compound, method, remark, reaction energy (each species adsorbed separately) [eV]
"Mo(321) surface reaction step Al(CH3)2(s) + MoO2Cl2(s) → Al(CH3)2Cl(s) + MoO2Cl(s), with (s) denoting an adsorbed surface species", optB88-vdW//rev-vdW-DF2, this method puts whole depositions too far uphill, -0.01